CsKBrI (R3m) / GGA-PBEsol / ε(0) 5.7
Al2N3Sc (I-4m2) / GGA-PBEsol / ε(0) 10.4
Au2Cs4PSb (Amm2) / r²SCAN / ε(0) 12.9
SrSi2 (Pnma) / GGA-PBEsol (remark: doubtful) / ε(0) 22.5
Ag2S3Si (Cc), -3% strain along [010], no Poisson relaxation / GGA-PBEsol / ε(0) 10.1
AsN4O4Sb3 (P1) / GGA-PBEsol / ε(0) 8.2
ilmenite-type O3SnZn (R-3), +1.5% (0001) biaxial strain / GGA-PBEsol / ε(0) 16.1
Ca2MgSe3 (P-3m1), lattice parameters set to Ca2MgS3 values / r²SCAN / ε(0) 10.1
Mg4S2Te3Zn (Imm2) / r²SCAN / ε(0) 7.8
CdClF2Rb (P4mm) / GGA-PBEsol / ε(0) 5.5
polar orthorhombic O2Zr, +0.5% (010) biaxial strain / r²SCAN / ε(0) 26.4; vs experimental value: unstrained O2Zr (phase not stated): static permittivity = 25
CaCl6LaNa (P3) / GGA-PBEsol / ε(0) 10.7
InAlWO6 (P-31c) / r²SCAN / ε(0) 22.0
BaO4Pb3 (I4mm) / r²SCAN / ε(0) 16.2
Be8O7Se (P3m1) / GGA-PBEsol / ε(0) 9.2
Al2As3Ga3Sb2 (Cm) / GGA-PBEsol (remark: doubtful) / ε(0) 15.4